Calculated properties

The band of the bend of OH bonded to Si (mixed with the bend of OH bonded to Hf and Si; Si-O stretch of OH bonded to Si; the 2nd highest in wavenumber of 3 such; one mode per cell) at the reacting site after the step O-H* + Hf(OMe)4 → O-Hf(OMe)3* + MeOH on SiO₂(101) (α-cristobalite, 4.9 single silanols/nm²) (1.6 nm² per periodic cell) was studied in r2SCAN+rVV10 (remark: the product may have lower forms), where its band composition (share of the assigned motion) equals 29 %.